Computed values

According to r²SCAN, HgW₄S₈ (Amm2) has a formation energy of -0.81 eV/atom.
According to r2SCAN+rVV10, Ba7SiO4(BO3)3Br (P63mc) has a formation energy of -3.09 eV/atom.
At the r²SCAN level, NaCuS₂ (C2/m) shows a ρ of 3.01 g/cc, a formation energy ΔEcp relative to the most competing phases of 60 meV per atom, a cohesion energy of 3.33 eV/atom and a total DOS at the Fermi energy of 0.17 per eV per atom.
According to r²SCAN, Ca3SbN (Cmcm) (remark: the magnetic order is undecided) has a net magnetization of 0.10 μB per atom.
At the the study of doping limits (r2SCAN, against HSE06's band edges) level, Si₆O₁₁S₂ (C2) shows a p-type dopability limit above the valence band edge of -0.82 eV.
At the r²SCAN level, a Ga₂SiSe(210) slab (Pna2₁) shows a surface energy of 0.66 J/m2.
At the r²SCAN level, Mn₄VN₅ (P6₃/mmc) shows an elastic shear modulus of 122 GPa and a Young's modulus of 309 GPa.
At the r²SCAN level, Y₇InN₇ (P4/mmm) shows an average volume per atom of 15.5 Å³/atom.
According to r2SCAN+rVV10, Ga2Te3 (I-4) has a formation energy of -0.33 eV/atom. Measurements on Ga2Te3 (α, F-43m) find a formation enthalpy of -239 kJ/mol.
At the r²SCAN level, BeZnGe₂As₄ (P4̄2c) shows a net magnetization of 0.00 μB per atom.
According to HSE06, as a correction to r2SCAN+rVV10, a HgCd₂O₂(OH)Cl(001) slab (C2/m) has a HSE06 ionization potential of 8.61 eV and an electron affinity χ calculated with HSE06 of 6.25 eV.
According to r²SCAN, Li₃La₃Ni₂Ge (P6̄2m) has an average volume per atom of 21.1 Å³/atom.